Computed values

formula, system, theory, remark, bond dissociation energy (BDE) at 0 K [eV]
gas-phase RuO2(OH)2 fragmenting into RuO(OH)2 and atomic oxygen, -, r2SCAN-D4//ωB97X-D3(BJ), not checked against measurements; a ground state's spin is unsure, 4.60
the gas-phase dissociation GaH2I → GaH2 + I, -, PBE0-D3(BJ)//ωB97X-D3(BJ), not checked against measurements, 3.29
gas-phase dissociation Ru(allyl)2(cod) → Ru(allyl)2 + cod, "cod: 1,5-cyclooctadiene", r2SCAN-D4//ωB97X-D3(BJ), not checked against measurements; a ground state's spin is unsure, 2.41
gas-phase dissociation SiH2(iPr) → SiH(iPr) + H, -, B2GP-PLYP-D3(BJ)//ωB97X-D3(BJ), not checked against measurements, 2.89
gas-phase dissociation Sn(dmamp)2 → Sn(dmamp) + dmamp, dmamp: 1-dimethylamino-2-methyl-2-propoxo, B2GP-PLYP-D3(BJ)//ωB97X-D3(BJ), not checked against measurements, 4.19
the gas-phase dissociation MnS2 → MnS + S, -, CCSD(T)//ωB97X-D3(BJ), not checked against measurements, 2.82
the gas-phase dissociation Ge(SiMe3)Cl3 → Ge(SiMe3)Cl2 + Cl, -, ωB97M-V//ωB97X-D3(BJ), not checked against measurements, 3.91
gas-phase dissociation BMe(NMe3) → BMe + NMe3, -, ωB97M-V//ωB97X-D3(BJ), not checked against measurements, 0.50
gas-phase dissociation Ni(acac)2 → Ni(acac) + acac, acac: acetylacetonato, B2GP-PLYP-D3(BJ)//ωB97X-D3(BJ), not checked against measurements; a ground state's spin is unsure, 3.24
the gas-phase dissociation AlOF2 → AlF2 + O, -, B2GP-PLYP-D3(BJ)//ωB97X-D3(BJ), not checked against measurements, 4.49
gas-phase dissociation SiH2(py) → SiH(py) + H, py: pyridine, PBE0-D3(BJ)//ωB97X-D3(BJ), not checked against measurements, 2.86
gas-phase dissociation GeMeCl3 → GeMeCl2 + Cl, -, B2GP-PLYP-D3(BJ)//ωB97X-D3(BJ), not checked against measurements, 4.00